Computed values

| Crystal | Space group | Case | Method | Remark | Result |
|---|---|---|---|---|---|
| B15 C1 Cr4 Fe8 Mg4 | Fmm2, No. 42 | - | GGA-PBEsol | - | density of states within about 0.4 eV of the Fermi level 0.499 states/eV per atom; spin polarisation near the Fermi level -4.66 %; largest spin moment on one atom 1.096 μB |
| La4 Te7 | Cmm2, No. 35 | - | HSE06 hybrid DFT | - | density of states within about 0.4 eV of the Fermi level 0.127 states/eV per atom |
| Mo1 Nb2 Ta1 W4 | Pmmm, No. 47 | - | mBEEF | - | density of states within about 0.4 eV of the Fermi level 0.515 states/eV per atom |
| Fe3 Ge1 | Fm-3m, No. 225 | Pt substitutional on Fe (next to 8 Fe), Pt doping level: 8.33% | r2SCAN meta-GGA | - | density of states within about 0.4 eV of the Fermi level 0.865 states/eV per atom; spin polarisation near the Fermi level -58.02 %; net spin moment of the cell 27.1 μB; largest spin moment on one atom 2.704 μB |
| Mo2 Nb1 W3 | P4/mmm, No. 123 | - | optB88-vdW | - | density of states within about 0.4 eV of the Fermi level 0.495 states/eV per atom |
| Ni6 Sb1 | P4/mmm, No. 123 | neutral Ni vacancy (site 2 of 3), 28 atoms per supercell | r2SCAN meta-GGA | - | density of states within about 0.4 eV of the Fermi level 0.959 states/eV per atom; spin polarisation near the Fermi level -55.46 %; net spin moment of the cell 11.12 μB; largest spin moment on one atom 0.914 μB |
| In1 Ir2 Mg1 | Fm-3m, No. 225 | neutral Mg-on-In antisite, 32 atoms per supercell | DFT-LDA | - | density of states within about 0.4 eV of the Fermi level 0.457 states/eV per atom |
| Fe1 Ni1 Se4 | C2/m, No. 12 | Mn substitutional on Ni, 1 out of 6 | r2SCAN meta-GGA | - | density of states within about 0.4 eV of the Fermi level 0.528 states/eV per atom; spin polarisation near the Fermi level -10.24 %; net spin moment of the cell 16.45 μB; largest spin moment on one atom 3.281 μB |
| Nb1 S5 Te3 W3 | P3m1, No. 156 | As substitutional on S (site 3 of 5), 1 out of 15 | DFT-LDA | doubtful | density of states within about 0.4 eV of the Fermi level 0.408 states/eV per atom |
| Al1 Mn2 | I4/mmm, No. 139 | Re substitutional on Mn, 1 out of 18 | HSE06 hybrid DFT | doubtful: the k-mesh, or the interpolation on it, may be too coarse | density of states within about 0.4 eV of the Fermi level 0.586 states/eV per atom |
| Al4 Mo2 Sc1 | I4/mmm, No. 139 | neutral C interstitial, 28 atoms per supercell | r2SCAN meta-GGA | - | density of states within about 0.4 eV of the Fermi level 0.414 states/eV per atom |
| Ag3Al5 | P4mm | - | r2SCAN meta-GGA | - | density of states within about 0.4 eV of the Fermi level 0.290 states/eV per atom |